First-principles data

A C atom (in C3H6O; bonded to 3 H and C; one of 2 alike) of reacted acetone (turned into C3H7O2 (with OH from the slab, on Ti)) on hydroxylated anatase TiO2(001), with 4.7 terminal OH per nm² (coverage 0.78 per nm²) was studied in PBEsol ΔSCF on r2SCAN+rVV10 geometries (remark: the real surface's full reconstruction is left out; other products may be lower), where its core-level C 1s binding energy (from the vacuum level of the adsorbate-free surface, calibrated to one measured line) equals 290.12 eV.

A C atom (in C2HCoO2; bonded to O and Co; one of 2 alike) of the adsorbed product of the step Si-H* + CoCp(CO)2 → Si-Co(CO)2* + CpH on Si(100)-(2×1) with the dangling bond of every dimer atom saturated by one H (adsorption density 0.85 nm⁻²) was studied in PBEsol ΔSCF on r2SCAN+rVV10 geometries (remark: its lab check passed, but had no case like this; the product may have lower forms; less sure, as electrons probably drifted into a level that the hole pulls down), where its core-level C 1s binding energy (from the vacuum level of the adsorbate-free surface, calibrated to one measured line) equals 290.84 eV.

A C atom (in C3H9Si; bonded to 3 H and Si; one of 2 alike) of reacted SiMe3Cl (split into C3H9Si (on O and Y) and Cl (on Y)) on bixbyite Y2O3 exposing an adsorbate-free (111) plane (adsorption density 0.52 nm⁻²) was studied in PBEsol ΔSCF on r2SCAN+rVV10 geometries (remark: its lab check passed, but had no case like this; other products may be lower), where its core-level C 1s binding energy (from the vacuum level of the adsorbate-free surface, calibrated to one measured line) equals 288.94 eV.

Within PBEsol ΔSCF on r2SCAN+rVV10 geometries, a C atom (in C12H30N4W; bonded to N and 3 C; one of 2 alike) of reacted W(NtBu)2(NMe2)2 (split into C10H24N3W (on N and Ta) and C2H6N (on Ta)) on uncovered, distorted (100) face of TaN in its cubic phase (adsorption density 0.65 nm⁻²) (remark: its lab check passed, but had no case like this; the thin slab distorts; the surface is metastable, as it has a lower form; the slab is probably too thin, so it may be 0.4 eV off; other products may be lower; the hole is probably overscreened in this small cell) is found to have a core-level C 1s binding energy (from the Fermi level, calibrated to one measured line) of 286.67 eV.

A C atom (bonded to O and 2 C) of intact adsorbed hexafluoroacetylacetone (enol) on (0001)-oriented hexagonal La2O3 with a hydroxylated surface carrying 10.0 OH sites per nm² (adsorption density 0.83 nm⁻²) was studied in PBEsol ΔSCF on r2SCAN+rVV10 geometries (remark: its lab check passed, but had no case like this; one of several forms of this termination; the surface is metastable, as it has a lower form; a bond of the surface opens; a little less sure, as it converged slowly), where its core-level C 1s binding energy (from the vacuum level of the adsorbate-free surface, calibrated to one measured line) equals 290.28 eV.

A C atom (in a molecule with no bond to the surface; bonded to 3 H and C; one of 3 alike) of intact adsorbed tBuCOOH on hydroxylated α-Al2O3(0001) surface with 15.3 bridging OH groups per nm² (adsorption density 0.73 nm⁻²) was studied in r2SCAN ΔSCF on r2SCAN+rVV10 geometries, where its core-level C 1s binding energy (from the vacuum level of the adsorbate-free surface, calibrated to one measured line) equals 289.76 eV.

Within PBEsol ΔSCF on r2SCAN+rVV10 geometries, a C atom (in C2H5Zn; bonded to 2 H, C and Zn) of the adsorbed product of the step C-H* + ZnEt2 → C-ZnEt* + C2H6 on diamond(111), with one H on each top C atom (adsorption density 1.14 nm⁻²) (remark: its lab check passed, but had no case like this; the product may have lower forms) is found to have a core-level C 1s binding energy (from the vacuum level of the adsorbate-free surface, calibrated to one measured line) of 288.03 eV and a core-level C 1s binding-energy shift (relative to the substrate's own line) of -0.34 eV.

A C atom (bonded to 3 F and C; one of 2 alike) of intact adsorbed hexafluoroacetylacetone (enol) on pristine β-Si3N4(0001) (adsorption density 0.67 nm⁻²) was studied in r2SCAN ΔSCF on r2SCAN+rVV10 geometries (remark: its lab check passed, but had no case like this; the surface is metastable, as it has a lower form; at best metastable, as a reacted form is lower), where its core-level C 1s binding energy (from the vacuum level of the adsorbate-free surface, calibrated to one measured line) equals 297.60 eV.

Within HSE06 ΔSCF on r2SCAN+rVV10 geometries, a C atom (in C4H12NO3Si; bonded to 2 H, N and C; one of 2 alike) of the adsorbed product of the step O-SiH2(NEt2)* + O3 → O-SiH(NEt2)(OOOH)* (earlier: SiH2(NEt2)2 binds at O-H and loses NEt2 as HNEt2) on OH-terminated α-cristobalite SiO2(101) bearing 4.9 single Si–OH groups per square nanometer (adsorption density 0.61 nm⁻²) (remark: its lab check passed, but had no case like this; the product may have lower forms) is found to have a core-level C 1s binding energy (from the vacuum level of the adsorbate-free surface, calibrated to one measured line) of 291.21 eV.

Within r2SCAN ΔSCF on r2SCAN+rVV10 geometries, a C atom (in C2H6N; bonded to 3 H and N; one of 2 alike) of the adsorbed product of the step SiMe3* → SiMe2* + Me* (earlier: SiMe3(NMe2) dissociates at its bond to NMe2) on adsorbate-free Rh (111) facet (adsorption density 1.01 nm⁻²) (remark: its lab check passed, but had no case like this; the product may have lower forms) is found to have a core-level C 1s binding energy (from the Fermi level, calibrated to one measured line) of 285.05 eV.

A C atom (bonded to O and W; C-O 1.14 Å, C-W 2.05 Å; one of 2 alike) of intact adsorbed W(CO)6 on bare AlN(10-10) (coverage 1.08 per nm²) was studied in HSE06 ΔSCF on r2SCAN+rVV10 geometries (remark: its lab check passed, but had no case like this; at best metastable, as a reacted form is lower; a bond of the surface opens), where its core-level C 1s binding energy (from the vacuum level of the adsorbate-free surface, calibrated to one measured line) equals 290.97 eV.

Within PBEsol ΔSCF on r2SCAN+rVV10 geometries, a C atom (bonded to H, 2 C and Co, and to Si of the surface) of intact adsorbed CoCp(CO)2 on bare NiSi(010), in the setting Pnma, whose b is the shortest axis (coverage 0.89 per nm²) (remark: its lab check passed, but had no case like this; the thin slab distorts; the surface is metastable, as it has a lower form; partly dissociated, with a bond stretched by over 18%) is found to have a core-level C 1s binding energy (from the Fermi level, calibrated to one measured line) of 284.11 eV.

A C atom (bonded to 2 H, C and S) of intact adsorbed EtSH on bare Si0.5Ge0.5(100), with buckled dimers (p(2×2)) (coverage 0.82 per nm²) was studied in r2SCAN ΔSCF on r2SCAN+rVV10 geometries (remark: its lab check passed, but had no case like this; one random arrangement of the alloy; less sure, as electrons probably drifted into a level that the hole pulls down), where its core-level C 1s binding energy (from the vacuum level of the adsorbate-free surface, calibrated to one measured line) equals 290.66 eV.

A C atom (in C10H9Co2O4; bonded to 3 H and C; one of 3 alike) of reacted dicobalt hexacarbonyl tert-butylacetylene (split into C10H9Co2O4 (on Ir), 2 × CO (on Ir) and H (on Ir)) on bare Ir(111) (coverage 0.63 per nm²) was studied in RPBE ΔSCF on r2SCAN+rVV10 geometries (remark: its lab check passed, but had no case like this; other products may be lower; a charge-transfer final state, so the main line may lie higher), where its core-level C 1s binding energy (from the Fermi level, calibrated to one measured line) equals 283.65 eV.

A C atom (bonded to 3 H and C; one of 2 alike) of intact adsorbed AlMe2(OiPr) on bare, unpassivated (-111) surface of the monoclinic polymorph of ZrO2 (adsorption density 0.75 nm⁻²) was studied in PBEsol ΔSCF on r2SCAN+rVV10 geometries (remark: its lab check passed, but had no case like this), where its core-level C 1s binding energy (from the vacuum level of the adsorbate-free surface, calibrated to one measured line) equals 289.74 eV.

A C atom (bonded to 3 H and C; 1.9 Å above the adsorbate-free surface's top heavy atom) of intact adsorbed AlEt3 on bare, unpassivated (001) surface of the monoclinic polymorph of HfO2 (adsorption density 0.95 nm⁻²) was studied in r2SCAN ΔSCF on r2SCAN+rVV10 geometries (remark: its lab check passed, but had no case like this; the surface is metastable, as it has a lower form; at best metastable, as a reacted form is lower), where its core-level C 1s binding energy (from the vacuum level of the adsorbate-free surface, calibrated to one measured line) equals 290.32 eV.

Within r2SCAN ΔSCF on r2SCAN+rVV10 geometries, a C atom (bonded to 3 H and In; C-In 2.24 Å; one of 2 alike) of intact adsorbed InMe3 on pristine GaN(10-10) (adsorption density 1.01 nm⁻²) (remark: its lab check passed, but had no case like this; at best metastable, as a reacted form is lower) is found to have a core-level C 1s binding energy (from the vacuum level of the adsorbate-free surface, calibrated to one measured line) of 288.16 eV.

A C atom (in CO; bonded to O, and to Pt of the surface) of the adsorbed product of the step Ru(dmbd)(CO)3 → Ru(dmbd)(CO)2* + CO* (dmbd = 2,3-dimethylbutadiene) on Pt(111), with a quarter layer of O in fcc hollows (2×2) (coverage 0.94 per nm²) was studied in PBEsol ΔSCF on r2SCAN+rVV10 geometries (remark: its lab check passed, but had no case like this; the program warned about the relaxation's electronic state; the product may have lower forms), where its core-level C 1s binding energy (from the Fermi level, calibrated to one measured line) equals 286.66 eV.

A C atom (in C2H5Ga; bonded to 2 H, C and Ga) of reacted GaEt3 (split into C2H5Ga (on Pd) and 2 × C2H5 (on Pd)) on adsorbate-free Pd (111) facet (adsorption density 0.95 nm⁻²) was studied in PBEsol ΔSCF on r2SCAN+rVV10 geometries (remark: its lab check passed, but had no case like this; other products may be lower), where its core-level C 1s binding energy (from the Fermi level, calibrated to one measured line) equals 283.81 eV.

Within r2SCAN ΔSCF on r2SCAN+rVV10 geometries, a C atom (in C5H7O; bonded to H and 2 C, and to Ti of the surface) of reacted acetylacetone (enol) (split into C5H7O (on Ti), O (on Ti) and H (on Ti)) on bare Ti(0001) (coverage 0.84 per nm²) (remark: its lab check passed, but had no case like this; other products may be lower) is found to have a core-level C 1s binding energy (from the Fermi level, calibrated to one measured line) of 283.92 eV.

A C atom (bonded to H, 2 C and Co, and to Ru of the surface; one of 4 alike) of intact adsorbed CoCp2 on bare Ru(0001) (coverage 0.99 per nm²) was studied in r2SCAN ΔSCF on r2SCAN+rVV10 geometries (remark: its lab check passed, but had no case like this; may be in another magnetic state), where its core-level C 1s binding energy (from the Fermi level, calibrated to one measured line) equals 284.40 eV.

A C atom (in C6H7N; bonded to 2 C and N) of reacted aniline (bonded to the surface, from which H2S came loose) on zinc-blende ZnS(110), with one H2S for each top Zn, a third of them split into SH and H (coverage 0.82 per nm²) was studied in PBEsol ΔSCF on r2SCAN+rVV10 geometries (remark: its lab check passed, but had no case like this; the surface is metastable, as it has a lower form; other products may be lower), where its core-level C 1s binding energy (from the vacuum level of the adsorbate-free surface, calibrated to one measured line) equals 290.60 eV.

A C atom (in C4H10In; bonded to 3 H and C; one of 2 alike) of the adsorbed product of the step O-H* + InEt3 → O-InEt2* + C2H6 on hydroxyl-covered wurtzite-type ZnO(0001) bearing 5.6 bridge-bonded OH groups per square nanometer (adsorption density 0.92 nm⁻²) was studied in r2SCAN ΔSCF on r2SCAN+rVV10 geometries (remark: its lab check passed, but had no case like this; the slab has an unscreened polarization field; the slab's own field lowers the top's lines by roughly 0.2 eV against the substrate's; the product may have lower forms), where its core-level C 1s binding energy (from the vacuum level of the adsorbate-free surface, calibrated to one measured line) equals 288.17 eV.

Within RPBE ΔSCF on r2SCAN+rVV10 geometries, a C atom (in C4H10N; bonded to 2 H, N and C; one of 2 alike) of the adsorbed product of the step SiH2(NEt2)2 → SiH2(NEt2)* + NEt2* on pristine TiN(100) (adsorption density 0.86 nm⁻²) (remark: its lab check passed, but had no case like this; the program warned about the relaxation's electronic state; the product may have lower forms; the hole is probably overscreened in this small cell) is found to have a core-level C 1s binding energy (from the Fermi level, calibrated to one measured line) of 286.24 eV.